DFT results

| formula | case | functional | remark | result |
|---|---|---|---|---|
| vapor-phase conversion of Pt(CH$_{3}$)$_{2}$(CO)$_{2}$ and OH into Pt(CH$_{2}$)(CH$_{3}$)(CO)$_{2}$ and H$_{2}$O by an abstraction mechanism | - | ωB97X-D3(BJ) | - | Δ‡S at 298 K and 1 bar (doublet PES, referenced to separated reactants) -125.0 J/(mol K); zero-point energy correction to the activation enthalpy from separated reactants (doublet pathway) -2.3 kJ/mol |
| F-Si(100) surface (2×1, 1 F on each dimer atom) | etch step (*Si)2(*SiF)SiF + CF2(g) → (*Si)(*SiF)SiF-CF2-*Si (CF2 inserting into the Si-Si back bond), A$_{cell}$ = 1.18 nm² | transition-state theory on HSE06-D3(BJ)//r2SCAN+rVV10 with a ωB97M-V cluster correction | r2SCAN+rVV10 missed its lab check on barriers; a barrierless path may exist; a lower path may exist | common logarithm of the rate in s⁻¹ per empty site for crossing the barrier from the gas at 1 Torr and 25 °C -7.5; common logarithm of the rate in s⁻¹ per empty site for crossing the barrier from the gas at 1 Torr and 250 °C -4.0; common logarithm of the rate in s⁻¹ per empty site for crossing the barrier from the gas at 1 Torr and 600 °C -1.9; log10 k (k in s⁻¹, reaction from the adsorbed state, 25 °C) -0.3; log10 k (k in s⁻¹, reaction from the adsorbed state, 250 °C) 4.6 |
| scandium at the Σ7 (321)[$\bar{1}$11] symmetric tilt grain boundary in body-centered cubic molybdenum | one segregated atom for every 0.93 nm² of boundary | DFT (PBEsol) | the same calculation in r2SCAN missed its lab check | lowest segregation energy, referenced to a substitutional site in bulk Mo (negative values favour segregation) -0.69 eV |
| dissociation of SiCl$_{3}$* into SiCl$_{2}$* and Cl* on the Si-terminated HfSi(210) surface (lattice parameters b < c < a) | - | harmonic transition-state theory on rev-vdW-DF2 | this method missed its lab check on barriers | log₁₀ of the forward rate constant k$_{f}$ (s⁻¹) at 200 °C 12.0; log₁₀ of the forward rate constant k$_{f}$ (s⁻¹) at 300 °C 12.1; log₁₀ of the forward rate constant k$_{f}$ (s⁻¹) at 400 °C 12.2; log10 of the backward rate constant in site⁻¹ s⁻¹ at 300 °C and unit coverages 8.6 |